Computed values

Task: estimate the PBEsol result for a germanium atom occupying a gallium lattice site (GeGa) (site 1 of 8) in Ga8P2As3Sb3 (Pm) (site fraction 1/16) (remark: doubtful).
Answer: substitution energy E_sub 1.05 eV

Q: What does r2SCAN give for Si(0 1 0) (P21/m) (H-terminated 7.7 Å slab)?
A: The ionization energy is 5.28 eV.